We ran SevenNet-l3i5 (machine-learned potential) on ordered Hf0.5Ti0.5O2 (I-4m2) (1 + 1 superlattice) and found that its atomic volume is 13 A^3/atom.
When ordered Cd0.25Mg0.75Se (Cm) is calculated with TPSS, the effective mass of electrons is 0.18 mₑ.
We ran LDA on a nanosheet of Sb2SeTe2 (remark: doubtful) and found that its E_vac − E_CBM is 4.6 eV.
We ran PBE+D3(BJ) on W2S3Se (P3m1) and found that its orientationally averaged effective hole mass (harmonic average) is 0.689 mₑ.
When CoNiAgCuSn4 (P2/m) (1 + 1 superlattice) is calculated with PBEsol, the theoretical energy band gap is 0.0 eV.
When Cu2PtNiCo4 (P2/m) (2 + 2 superlattice) is calculated with PBEsol, the crystal density is 11.26 g/cc, the mean nearest-neighbour (NN) spacing is 2.479 Å, the unit-cell parameter a is 4.309 Å, the unit cell dimension b is 2.556 Å, the cell length c is 16.56 Å and the lattice parameter β (conventional cell) is 94.03 deg.
When HfSTe (P3m1) is calculated with revPBE (remark: doubtful: it includes the strain energy of another functional's geometry), the E_form is -1.1 eV/atom.
We ran PBEsol on ordered Al0.5Ga0.5P (P-4m2) (3 + 3 superlattice) and found that its atomic volume is 20 A^3/atom.
We ran r2SCAN on ZnInSiN3 (Cc) and found that its orientationally averaged effective hole mass (harmonic average) is 0.812 mₑ.
We ran LDA on ordered Hf0.5Ti0.5SeS (P3m1) and found that its atomic volume is 21 A^3/atom.
When a sheet of HfSe2 is calculated with HSE06+D3(BJ)-ATM, the E_vac − E_CBM is 4.8 eV.
We ran PET-OMat-S+D3(BJ) (machine-learned potential) on a nanosheet of BiSbSe2Te (two layers, turned 180°, Se over Sb) and found that its binding energy per unit area between the two layers is 0.337 J m-2.
We ran PBE on ordered YTa0.5Nb0.5O4 (P-4m2) (1 + 1 superlattice) and found that its orientationally averaged effective hole mass (harmonic average) is 2.830 mₑ.
When Ga3As2Sb (I-4m2) is calculated with WC (remark: doubtful: it includes the strain energy of another functional's geometry), the E_form is -0.2 eV/atom.
When Pd4SnPbGe2 (P21) (2 + 2 superlattice) is calculated with r2SCAN, the atomic volume is 18 A^3/atom.
When SnZrSe2S2 (P3m1) (4 + 4 superlattice) is calculated with RPBE (remark: doubtful: the gap is so narrow that the bands may be inverted), the orientationally averaged effective hole mass (harmonic average) is 0.264 mₑ.
We ran HSE06@PBE on a nanosheet of WSeTe and found that its theoretical energy band gap is 1.9 eV.
When HfMoCN (P-3m1) (2 + 2 superlattice) is calculated with PBE, the average DOS within approximately ±0.4 eV of the Fermi level is 0.573 states/eV per atom, the G_VRH is 139.7 GPa, the Young's modulus (Voigt–Reuss–Hill average) is 356.6 GPa, the elastic constant C11 is 414.9 GPa, the elastic constant C12 is 109.6 GPa and the elastic constant C13 is 221.9 GPa.
We ran r2SCAN+D3(BJ) on ordered BeBr1.5Cl0.5 (Cm) and found that its atomic volume is 25 A^3/atom.
We ran LDA on ScHfN2 (P4/nmm) (4 + 4 superlattice) and found that its atomic volume is 11 A^3/atom.
When ordered Hf0.5Zr0.5WC (P3m1) (1 + 1 superlattice) is calculated with WC, the average DOS within approximately ±0.4 eV of the Fermi level is 0.508 states/eV per atom.
We ran r2SCAN on NiPtGeSi (Pm) and found that its average DOS within approximately ±0.4 eV of the Fermi level is 0.256 states/eV per atom.
We ran PET-OMat-S (machine-learned potential) on CoCuAl2 (P21) and found that its G_VRH is 67.40 GPa, its Young's modulus (Voigt–Reuss–Hill average) is 173.7 GPa, its max. Γ phonon freq. (computed cell) is 391.1 cm-1, its Hill-averaged Poisson ratio is 0.289, its longitudinal wave speed cL in a polycrystal is 6.273 km s⁻¹ and its speed of sound (shear waves, polycrystal) is 3.418 km s⁻¹.
We ran PBE+D3(BJ) on a nanosheet of BiSbTe3 (two layers, parallel, Te over Sb) and found that its binding energy per unit area between the two layers is 0.392 J m-2.
When In2Al4As4BiP (P3m1) (2 + 2 superlattice) is calculated with r2SCAN, the atomic volume is 26 A^3/atom.
When ordered Ge0.75Sn0.25 (P3m1) is calculated with PBEsol, the E_form is 0.1 eV/atom.
We ran PET-OMat-S (machine-learned potential) on ordered Zr0.5Ti0.5CrN2 (P4/mmm) (2 + 2 superlattice) and found that its E_form is -1.1 eV/atom.
We ran MACE-MPA-0 (machine-learned potential) on NbZrCN (P4/nmm) (2 + 2 superlattice) and found that its G_VRH is 149.9 GPa, its Young's modulus (Voigt–Reuss–Hill average) is 383.3 GPa, its elastic constant C11 is 508.2 GPa, its elastic constant C12 is 243.2 GPa, its elastic constant C13 is 159.1 GPa and its elastic constant C33 is 472.9 GPa.
When a sheet of ScSbSeTe2 (two layers, turned 180°, Te over Sc) is calculated with vdW-DF2 (remark: doubtful: the smearing may have much effect on the result), the theoretical energy band gap is 0.2 eV.
We ran LDA on a nanosheet of ZrTe2 and found that its average DOS within approximately ±0.2 eV of the Fermi level is 0.345 states/eV per atom.
We ran MACE-MPA-0 (machine-learned potential) on Na2TaNbO6 (R3) and found that its E_form is -2.7 eV/atom.
We ran PBE on Ta2Nb2AsP3 (Pm) (2 + 2 superlattice) and found that its E_form is -0.9 eV/atom.